DFT (LDA) gives aluminum at the germanium position in Ge₂SiN₄ (space group I4̄2d) (25% Al) (remark: doubtful: the moment doesn't fit the electron count, so bands are partly filled on this k-mesh) a calculated maximum gap around the Fermi energy of 2.613 eV and a calculated E_LUMO − E_HOMO of 0.000 eV.
DFT-PBEsol predicts that Y₃PtAu₂In₃ intermetallic (space group P6̄2m) has a bulk elastic modulus of 100 GPa.
PET-OMat-S (machine-learned potential) gives NiSiP₂ (space group P3m1) a cell volume per atom of 16.9 Å³/atom.
MACE-MPA-0 (machine-learned potential) predicts that a (001) slab of platinum nickel silicide PtNiSi (space group P4/nmm) (12.0 Å film) has a surface energy γ of 1.68 J/m².
MACE-MPA-0+D3(BJ) (machine-learned potential) gives iodine at the sulfur position (site 1 of 3) in ordered In₀.₅Ga₀.₅S₀.₇₅Te₀.₂₅ (space group P3m1) (1 in 12) a substitutional energy of 0.37 eV.
vdW-DF-cx gives nitrogen at the selenium position (site 1 of 5) in a sheet of ordered Hf₀.₇₅Ti₀.₂₅S₀.₇₅Se₁.₂₅ (1 in 15) (remark: doubtful) an electron work function of 6.17 eV.
DFT (LDA) gives indium at the silicon position in Y₄SiAsS₂ (space group P2/m) (1 in 4) (remark: doubtful: it includes the strain energy of another functional's geometry) a substitutional energy of 1.48 eV.
r2SCAN+D3(BJ) gives the tantalum nickel telluride TaNi₂Te₂ (space group Pnma) an E_f of -0.38 eV per atom.
DFT-PBEsol predicts that the strontium platinum gallium germanide SrPt₂GaGe (space group P4/nmm) has a cell volume per atom of 19.3 Å³/atom.
MACE-MPA-0 (machine-learned potential) gives the calcium ruthenium oxide CaRu₂O₆ (space group P3̄1m) a bulk elastic modulus of 68 GPa.
DFT-HSE06 gives a (100) film of Y2Ge3N4O3 (about 8 Å thick (on the ordered crystal's own axes)) a VBM depth below vacuum of 5.28 eV.
DFT (LDA) gives MgMo2Si2 (space group P4/mbm) an average DOS within approximately ±0.2 eV of the Fermi level of 0.223 states/eV per atom.
DFT-r2SCAN predicts that tin at the silicon position (5-fold site) in strontium platinum nickel silicide Sr₂Pt₄NiSi₃ (space group P4̄m2) (1 in 12) has a unit cell dimension a of 4.341 Å, a lattice constant c of 9.836 Å, an average nearest-neighbor distance at the 5-coordinate dopant site of 2.760 Å and a volumetric strain based on volume per atom of 2.190 %.
TASK predicts that the wurtzite MgS (112̄0) surface (space group P6₃mc) (18.1 Å film) has a VBM depth below vacuum of 6.90 eV.
MS-PBEl predicts that the (100) surface of IrCo2Pt (space group P4/nmm) (7.4 Å film) (remark: doubtful: it includes the strain energy of another functional's geometry) has a surface energy γ of 2.35 J/m².
DFT-r2SCAN predicts that NaSr₂Pb₂B₃N₆ (space group Fmmm) has a calculated band gap of 1.09 eV.